DFT results

Calculations on Cs2GdYTe4 (P-3m1) with r2SCAN+rVV10 yield a maximum local spin magnetic moment μ_spin within a sphere of 7.03 μB.
With r2SCAN+rVV10, we obtain for GdTeBr (Pmmn) a maximum local spin magnetic moment μ_spin within a sphere of 6.99 μB.
With r²SCAN, we obtain for MnRhPtCu (F4̄3m) a maximum local spin magnetic moment μ_spin within a sphere of 3.82 μB.
Calculations on Rb₂GdIrO₆ (Fm3̄m) with r²SCAN yield a maximum local spin magnetic moment μ_spin within a sphere of 6.84 μB.